Calculated properties

When NaSrBO3 in P21/c is calculated with a fit to the RPA's screening (on r2SCAN's bands), the range-separation parameter of the model dielectric function is 1.42 Å⁻¹.
We ran a fit to the RPA's screening (on r2SCAN's bands) on stannite Cu2ZnGeS4 in I-42m and found that its range-separation parameter of the model dielectric function is 1.28 Å⁻¹.
We ran a fit to the RPA's screening (on r2SCAN's bands) on kotoite (Mg3(BO3)2) and found that its range-separation parameter of the model dielectric function is 1.46 Å⁻¹.
We ran a fit to the RPA's screening (on r2SCAN's bands) on alpha-SrAl2O4 and found that its range-separation parameter of the model dielectric function is 1.36 Å⁻¹.
When Rb2HfW3O12 in R-3m is calculated with a fit to the RPA's screening (on r2SCAN's bands), the range-separation parameter of the model dielectric function is 1.27 Å⁻¹.
We ran a fit to the RPA's screening (on r2SCAN's bands) on ZnAlBS4 in I-4 and found that its range-separation parameter of the model dielectric function is 1.29 Å⁻¹.
We ran a fit to the RPA's screening (on r2SCAN's bands) on BiB15Se16 in Cm and found that its range-separation parameter of the model dielectric function is 1.27 Å⁻¹.
When CdGaSbSe in Pca21 is calculated with a fit to the RPA's screening (on r2SCAN's bands), the range-separation parameter of the model dielectric function is 1.15 Å⁻¹.
When double perovskite Ba2ScSbO6 is calculated with a fit to the RPA's screening (on r2SCAN's bands), the range-separation parameter of the model dielectric function is 1.45 Å⁻¹.
When CuPt-ordered GaAlAs2 is calculated with a fit to the RPA's screening (on r2SCAN's bands), the range-separation parameter of the model dielectric function is 1.19 Å⁻¹.
When LiZnBO3 in Cc is calculated with a fit to the RPA's screening (on r2SCAN's bands), the range-separation parameter of the model dielectric function is 1.44 Å⁻¹.
When BaZnO2 in P3121 is calculated with a fit to the RPA's screening (on r2SCAN's bands), the range-separation parameter of the model dielectric function is 1.34 Å⁻¹.
We ran a fit to the RPA's screening (on r2SCAN's bands) on Ga3Sb(NO2)4(NO3)16 in I-4 and found that its range-separation parameter of the model dielectric function is 1.34 Å⁻¹.
When Cu2ZnSiS4 in Pc is calculated with a fit to the RPA's screening (on r2SCAN's bands), the range-separation parameter of the model dielectric function is 1.31 Å⁻¹.
We ran a fit to the RPA's screening (on r2SCAN's bands) on wurtzite CdTe in P63mc and found that its range-separation parameter of the model dielectric function is 1.13 Å⁻¹.
When InB3O6 in C2 is calculated with a fit to the RPA's screening (on r2SCAN's bands), the range-separation parameter of the model dielectric function is 1.38 Å⁻¹.
When chalcopyrite ZnSnP2 is calculated with a fit to the RPA's screening (on r2SCAN's bands), the range-separation parameter of the model dielectric function is 1.22 Å⁻¹.
When NaSrHfNbO6 in F-43m is calculated with a fit to the RPA's screening (on r2SCAN's bands), the range-separation parameter of the model dielectric function is 1.38 Å⁻¹.
We ran a fit to the RPA's screening (on r2SCAN's bands) on delafossite CuAlO2 in R-3m and found that its range-separation parameter of the model dielectric function is 1.40 Å⁻¹.
We ran a fit to the RPA's screening (on r2SCAN's bands) on orthorhombic BiTaO4 and found that its range-separation parameter of the model dielectric function is 1.35 Å⁻¹.
When Ga8As7P in F-43m is calculated with a fit to the RPA's screening (on r2SCAN's bands), the range-separation parameter of the model dielectric function is 1.21 Å⁻¹.
When AlCl3 in C2/m is calculated with a fit to the RPA's screening (on r2SCAN's bands), the range-separation parameter of the model dielectric function is 1.30 Å⁻¹.
We ran a fit to the RPA's screening (on r2SCAN's bands) on AgC3O3N2H3S in P21/c and found that its range-separation parameter of the model dielectric function is 1.36 Å⁻¹.
When AgGeSiP3 in Cc is calculated with a fit to the RPA's screening (on r2SCAN's bands), the range-separation parameter of the model dielectric function is 1.25 Å⁻¹.